{"compound": "Si(OEt)4 adsorbed on 4H-SiC(0001), with one OH on each top Si atom", "system": "coverage 0.56 × 10¹⁴ cm⁻², molecular state", "method": "HSE06-D3//r²SCAN+rVV10", "remark": "not checked against measurements; an idealized termination", "adsorption energy (negative if bound) [eV]": -0.88}
{"compound": "HfF₄ on a (2×1)-O overlayer at threefold hollows on Mo(110), θ_O = 1/2 ML", "system": "coverage 0.89 × 10¹⁴ cm⁻², molecular state", "method": "rev-vdW-DF2", "remark": "not checked against measurements", "adsorption energy (negative if bound) [eV]": -1.47}
{"compound": "atomic F adsorbed on fluorinated wurtzite ZnO(10-10), with 11.9 F per nm²", "system": "adsorbate surface density 0.75 × 10¹⁸ m⁻²", "method": "HSE06-D3//r²SCAN+rVV10", "remark": "not checked against measurements; the program warned about an electronic state; the gap nearly closes, so it's sensitive to the cell and method; the surface is metastable, as it has a lower form; a bond of the surface opens", "adsorption energy (negative if bound) [eV]": -1.33, "adsorption energy (against half a free F2 molecule) [eV]": -0.55}
{"compound": "SrCp2 adsorbed on α-cristobalite SiO2(101) with 4.9 single silanols per nm²", "system": "coverage 0.61 × 10¹⁴ cm⁻², molecular state", "method": "rev-vdW-DF2//r²SCAN+rVV10", "remark": "the same calculation in r2SCAN+rVV10 missed its lab check", "adsorption energy (negative if bound) [eV]": -1.49}
{"compound": "BH₃ on mono-Cl-terminated Si(100)-(2×1), both dimer atoms carrying one Cl each", "system": "coverage 0.85 × 10¹⁴ cm⁻², molecular state", "method": "rev-vdW-DF2//r²SCAN+rVV10", "remark": "not checked against measurements; counts from the monomer, though the vapour can be largely dimers; at best metastable, as a reacted form is lower in r2SCAN+rVV10", "adsorption energy (negative if bound) [eV]": -0.32}
{"compound": "ring species CH(SiH₃)CHCHCHCH adsorbed on TiSi(210) with Si as the outermost layer (b axis shortest, a axis longest)", "method": "optB88-vdW//rev-vdW-DF2", "remark": "the same calculation in rev-vdW-DF2 missed its lab check", "adsorption energy (negative if bound) [eV]": -1.63, "formation energy (against SiH4(g), CH4(g) and H2(g)) [eV]": 4.34}
{"compound": "N₂* on F-precovered Rh(111), 11.9 F nm⁻²", "system": "in-plane cell area 1.01 nm²", "method": "optB88-vdW//rev-vdW-DF2", "remark": "the same calculation in rev-vdW-DF2 missed its lab check on clean surfaces", "adsorption energy (negative if bound) [eV]": -0.52, "change in adsorption energy from the clean surface (positive if weaker) [eV]": 0.11}
{"compound": "PH3 adsorbed on bare NiAl(110)", "system": "coverage 1.08 per nm², intact", "method": "r²SCAN+rVV10", "remark": "this method missed its lab check", "adsorption energy (negative if bound) [eV]": -1.10}
{"compound": "atomic O on clean non-crystalline Al₂O₃", "system": "adsorbate surface density 0.90 × 10¹⁸ m⁻²", "method": "HSE06-D3//r²SCAN+rVV10", "remark": "not checked against measurements; one small patch, and a learned potential made the glass", "adsorption energy (negative if bound) [eV]": -2.10, "adsorption energy (against half a free O2 molecule) [eV]": 0.61}
{"compound": "Ru(acac)3 adsorbed on Al-terminated RuAl(100) precovered with 1.2 acac per nm²", "system": "1.61 nm² cell, acac: acetylacetonate", "method": "r²SCAN+rVV10//rev-vdW-DF2", "remark": "the same calculation in rev-vdW-DF2 missed its lab check on clean surfaces", "adsorption energy (negative if bound) [eV]": -3.74, "change in adsorption energy from the clean surface (positive if weaker) [eV]": -0.32}
{"compound": "BuSH adsorbed on bare Ge(100), with buckled dimers (p(2×2))", "system": "coverage 0.78 × 10¹⁴ cm⁻², molecular state", "method": "ωB97M-V//r²SCAN+rVV10", "remark": "the same calculation in r2SCAN+rVV10 missed its lab check", "adsorption energy (negative if bound) [eV]": -1.39}
{"compound": "HF adsorbed on hydroxylated β-Ga2O3(010), with 5.8 terminal OH and 5.8 bridging OH per nm²", "system": "coverage 0.73 per nm², intact", "method": "RPBE-D3//r²SCAN+rVV10", "remark": "not checked against measurements; at best metastable, as a reacted form is lower in r2SCAN+rVV10", "adsorption energy (negative if bound) [eV]": -0.69}
{"compound": "C₂H₆ adsorbed on the (110) facet of Mo₅Si₃ with Si as the terminating layer", "method": "optB88-vdW//rev-vdW-DF2", "remark": "the same calculation in rev-vdW-DF2 missed its lab check", "adsorption energy (negative if bound) [eV]": -0.31, "formation energy (against CH4(g) and H2(g)) [eV]": 0.41}
{"compound": "H₂S on the bare titanium (0001) surface", "system": "coverage 0.84 × 10¹⁴ cm⁻², molecular state", "method": "rev-vdW-DF2", "remark": "the same calculation in r2SCAN+rVV10 missed its lab check; the program warned about an electronic state; at best metastable, as a reacted form is lower in r2SCAN+rVV10", "adsorption energy (negative if bound) [eV]": -1.14}
{"compound": "NO adsorbed on Si-terminated IrSi(011) (axes b < a < c)", "method": "optB88-vdW//rev-vdW-DF2", "remark": "the same calculation in rev-vdW-DF2 missed its lab check", "adsorption energy (negative if bound) [eV]": -1.61, "formation energy (against NH3(g), H2O(g) and H2(g)) [eV]": 2.49}
{"compound": "adsorbed Si₂H₆ on β-Si₃N₄(0001) with surface densities of 6.0 nm⁻² NH₂ and 6.0 nm⁻² NH", "system": "coverage 0.67 × 10¹⁴ cm⁻², molecular state", "method": "RPBE-D3//r²SCAN+rVV10", "remark": "not checked against measurements", "adsorption energy (negative if bound) [eV]": -0.34}